Formula & Case & Functional & Remark & Isotropic ²⁷Al HFCC [MHz] & ²⁷Al anisotropic hyperfine constant b (A∥ = a + 2b) [MHz] \\
\hline
AlN & aluminum-site calcium adjacent to aluminum-site zinc, charge -1, spin 1/2, about Cs symmetry, nucleus: Al with 4 N at 1.86 to 1.89 Å, 1.86 Å from the atom with the most spin, mean of 2 alike & PBEsol on HSE06 geometries & the isotropic part lacks core polarization & -19.8 & 0.61 \\